Simulation summary

MnCd₂ (P4/mmm)
functional: PBEsol
remark: not the ground state
bulk modulus: 62 GPa

CdS (R3m)
functional: HSE06
electron band mass: 0.17 m_e
lab value: CdS (wurtzite, P63mc): electron mass = 0.21 m_e (300 K)